Computed values

PBEsol+D3 run on ordered Mg0.4Cd0.6Te(11-20) surface (space group R3m), 4.6-Å-thick slab finished: electron affinity = 3.12 eV